Calculated properties

Within SevenNet-0 (machine-learned potential), ordered Mg0.25Cd0.5Hg0.25Te [P3m1, trigonal] (ordered P3m1 structure with 30% unlike-atom pairs) is found to have a formation energy per atom of -0.51 eV atom⁻¹.
Within DFT-PBEsol, ScPtCuGa [F-43m, cubic] is found to have a formation energy per atom of -0.72 eV atom⁻¹.
Within DFT-r2SCAN, Cd5SnS5Se [Cm, monoclinic] is found to have a formation energy per atom of -0.68 eV atom⁻¹.
CaInSeS [R3m, rhombohedral] was studied in DFT-r2SCAN, where its formation energy per atom equals -1.32 eV atom⁻¹.
ordered KAl0.5Ga0.5Se2 [C2, monoclinic] (ordered C2 structure with 33% unlike-atom pairs) was studied in DFT-PBEsol, where its formation energy per atom equals -1.00 eV atom⁻¹.
Within DFT-PBEsol, Pb3BeS2Se2 [R3m, rhombohedral] is found to have a formation energy per atom of -0.40 eV atom⁻¹.
Sc2CoAgAl4 [Amm2, orthorhombic] was studied in DFT-PBEsol, where its formation energy per atom equals -0.46 eV atom⁻¹.
Zr3SiAs [Cmcm, orthorhombic] was studied in DFT-HSE06, where its formation energy per atom equals -0.90 eV atom⁻¹.
Within r²SCAN+rVV10, NiAgCu6 [P2/m] is found to have a formation energy per atom of 0.08 eV atom⁻¹.
Within DFT (LDA), Sc4AuNi2Zn [R-3m, rhombohedral] (remark: doubtful: it includes the strain energy of another functional's geometry) is found to have a formation energy per atom of -0.52 eV atom⁻¹.
Within MACE-MPA-0 (machine-learned potential), Ni5Pd2Zn [I4/mmm, tetragonal] is found to have a formation energy per atom of -0.04 eV atom⁻¹.
Co3B (tricobalt boride) [I-42m, tetragonal] was studied in DFT-r2SCAN (remark: doubtful), where its formation energy per atom equals -0.13 eV atom⁻¹.
Within SOGGA, SrCo2NiF8 [P2/m] (remark: not the ground state; doubtful: it includes the strain energy of another functional's geometry) is found to have a formation energy per atom of -2.09 eV atom⁻¹.
AlB6As7 [R3, rhombohedral] was studied in DFT-HSE06, where its formation energy per atom equals -0.10 eV atom⁻¹.
C6H8Br4Hg2N2 [P-1] was studied in HSE06+D3(BJ), where its formation energy per atom equals -0.27 eV atom⁻¹.
Cr3Fe [P63/mmc, hexagonal] was studied in RPA@r²SCAN (remark: doubtful: it includes the strain energy of another functional's geometry), where its formation energy per atom equals 0.34 eV atom⁻¹.
Within DFT-HSE06, ordered Sn0.25Ge0.125Si0.625 [Imm2, orthorhombic] (remark: doubtful: it includes the strain energy of another functional's geometry) is found to have a formation energy per atom of 0.14 eV atom⁻¹.
Within rVV10, SrCaSCl2 [P2/m, monoclinic] is found to have a formation energy per atom of -2.52 eV atom⁻¹.
CAl4I6O [R3m, rhombohedral] was studied in DFT (LDA) (remark: doubtful: it includes the strain energy of another functional's geometry), where its formation energy per atom equals -0.56 eV atom⁻¹.
Nb4Cd3 [I4/mmm, tetragonal] was studied in DFT-PBEsol, where its formation energy per atom equals 0.23 eV atom⁻¹.
Within DFT-PBEsol, Mn2FeRh2CoAl2 [P-4m2] is found to have a formation energy per atom of -0.40 eV atom⁻¹.
Pd2Al3 [P63/mmc, hexagonal] was studied in DFT-HSE06, where its formation energy per atom equals -0.68 eV atom⁻¹.
Within MS0, Y2ZrIr3 [P4/mmm] is found to have a formation energy per atom of -0.78 eV atom⁻¹.
Mn3SeO8 [P2, monoclinic] was studied in DFT-r2SCAN (remark: not the ground state), where its formation energy per atom equals -1.59 eV atom⁻¹.
Within r²SCAN-L, Ca4Pd2Au [R-3m, rhombohedral] (remark: doubtful: it includes the strain energy of another functional's geometry) is found to have a formation energy per atom of -0.62 eV atom⁻¹.
MnPd4In5 [P4/mmm, tetragonal] was studied in DFT-PBEsol, where its formation energy per atom equals -0.37 eV atom⁻¹.
Pd4NiAuSn2 [Pmmm, orthorhombic] was studied in DFT-r2SCAN, where its formation energy per atom equals -0.33 eV atom⁻¹.
Within DFT-r2SCAN, Ca2LiGe3Al4 [P-4m2, tetragonal] is found to have a formation energy per atom of -0.28 eV atom⁻¹.
Within DFT-r2SCAN, Mg5ZrTa3 [C2/m, monoclinic] (ordered C2/m structure with 43% unlike-atom pairs) is found to have a formation energy per atom of 0.14 eV atom⁻¹.
Within DFT-HSE06, Y5N [R-3m, rhombohedral] is found to have a formation energy per atom of -0.55 eV atom⁻¹.
Rb2PdF3I [Amm2, orthorhombic] was studied in DFT-r2SCAN, where its formation energy per atom equals -2.10 eV atom⁻¹.
Within rev-vdW-DF2, Ge3SSe3Te2 [Cm, monoclinic] is found to have a formation energy per atom of -0.08 eV atom⁻¹.